Simulation summary

crystal, symmetry, system, functional, remark, result
Sc₁₁Te₁₆, P2/m, -, r2SCAN+rVV10, -, elongation ratio of the Wulff shape 1.09; flatness of the Wulff construction 1.13; area fraction of the dominant facet family in the Wulff shape 48 %; surface energy weighted by Wulff facet area fractions 0.53 J m⁻²; energy of formation of a 5 nm nanocrystal -1.306 eV per atom
MnAlO₃, P1̄, -, r2SCAN+U, -, mass density 4.58 g/cm^3; E_hull (compound itself excluded from the hull) 45 meV atom⁻¹
Cd₂Cr₃IrS₈(101̄1) surface, R3̄m, -, r²SCAN, -, surface formation energy 1.02 J m⁻²
Pb₅O₈, R3̄m, -, HSE, -, mean atomic volume 17.2 Å³/atom
Cu₂SiSe₃, Cc, -, r²SCAN, -, ΔH_f -0.34 eV per atom
Ca3AlAs3, Pnma, (001) surface, r2SCAN+rVV10, -, O adsorption energy with the functional used in this calculation -0.35 eV
Hf₂Zn₂GeSi, C2/m, -, r²SCAN, -, shear modulus 63 GPa; Young's modulus (Y) 163 GPa
Se₂S₇, P3₁, -, r2SCAN+rVV10, -, bulk modulus 11 GPa
CaCu₁₆Be₇Ge₈Te₃₂, P4̄, -, HSEsol, -, calculated band gap 0.78 eV
Na₂HfTe₃(131) surface, C2/m, slab: large, the study of adsorption in HSE06+D4 (starting from r2SCAN+rVV10's structures), -, energy of adsorption of CO from the D4-corrected HSE06 hybrid functional -0.76 eV
Mn₃Pd₅CuPb(001) surface, P4/mmm, -, r²SCAN, "on the Pd side of (001), with the saddle 0.39 eV below the gas", energy barrier for dissociating gaseous H₂S on the surface (r²SCAN) 0.00 eV
Nd3Ni2In2Sn5, Cmmm, -, r²SCAN, -, ΔH_f -0.61 eV per atom
Ca₂₃ZrW₇PoO₄₈, P1̄, -, r2SCANh, -, mass density 5.27 g/cm^3; E_hull (compound itself excluded from the hull) 31 meV atom⁻¹
TlIn₂GaO₅, Pnma, -, r²SCAN, -, mean atomic volume 14.3 Å³/atom
Y₃Zr₂PbSn₂(001) surface, Cmcm, -, r²SCAN, "on (001), C next to Zr, H to Y and Zr", r²SCAN co-adsorption energy of adjacent CH₄ fragments -0.79 eV
NaCuReCl₆(001) surface, P2₁, slab: large, the study of adsorption in HSE06 (starting from r2SCAN+rVV10's structures), -, HSE06 adsorption energy of CO -0.65 eV
BaHfSi₃O₉, P6̄c2, -, r²SCAN, -, shear modulus 54 GPa; Young's modulus (Y) 139 GPa
Ga₃AsS₃, Cm, -, r2SCAN+rVV10, -, bulk modulus 50 GPa
NaLiCdGeS₄(010) surface, Pc, against: water, r2SCAN+rVV10, -, semilocal ionization energy 5.53 eV; semilocal EA 2.90 eV
Ca₄Ti₃O₁₀(100) surface, P2₁/c, -, the study of adsorption in HSE06 (starting from r2SCAN's structures), -, HSE06 adsorption energy of OH 1.50 eV
LiMgBN₂, I4̄m2, "neutral N vacancy, N-rich", r²SCAN, -, E_f 4.70 eV
NbSe3Br, P-1, -, r2SCAN+rVV10, -, mean atomic volume 26.7 Å³/atom
Mg₂BePCl₃, P3̄m1, -, SCAN, -, total magnetic moment per atom 0.00 Bohr magnetons per atom
As2S15, C2/c, P on S's site, "the study of a defect (r2SCAN+rVV10, against HSE06's band edges)", -, E_f(defect) at E_F = (E_V + E_C)/2 for the most favorable chemical potentials 1.65 eV